Calculated properties

Compound  Space group  Case  Theory  Remark  Formation energy [eV]
hexagonal Al$_{2}$NiPtTi$_{2}$  P-6m2, hexagonal  neutral Ti-on-Pt antisite defect, 36-atom cell, from the pure elements  HSE06  doubtful: it includes the strain energy of another functional's geometry  2.34